Rb2ClBr in P4/mmm, +3% biaxial strain in the (001) plane, other dimensions held by PBE (remark: without LO-TO splitting) → top optical phonon 113 cm-1
PbAl2HfO6 in P4/mmm by LDA → mean electron mass 0.49 m_e
rock-salt germanium carbide by revPBE → calculated band gap 0.00 eV
Hf4Al2CO in P-3m1 by PBEsol → calculated band gap 0.00 eV
Au2In3Sn in R3m by PBE+D3(BJ) → density of states within about 0.2 eV of the Fermi level 0.357 states/eV per atom
Sc2SeTe2 in R-3m by LDA → elastic constant C33 65.77 GPa, elastic constant C44 22.42 GPa, Poisson's ratio (Hill average) 0.222
Na8VO6 in P1 by PBE+U → energy of formation -1.80 eV/atom
ZnAl2SnO6 in P-3m1 by B3LYP → calculated band gap 0.48 eV
Mg2Zn2S3Se in P3m1, (10-10) plane strained biaxially by +1.6% by MACE-MPA-0 (machine-learned potential) → energy relative to the unstrained cell 3.495 meV/atom, mean in-plane stress, positive in tension 1.524 GPa
TlVC2 in R3m by PBE → volume 14.8 Å³/atom
Fe2PtNi in P2/m, +1.5% uniaxial strain along [010] by PBEsol → density of states within about 0.2 eV of the Fermi level 0.934 states/eV per atom, spin polarisation near the Fermi level -60.23 %, largest spin moment on one atom 2.811 μB
BaSrSb4O12 in P2/m by HSE06@PBE → calculated band gap 4.66 eV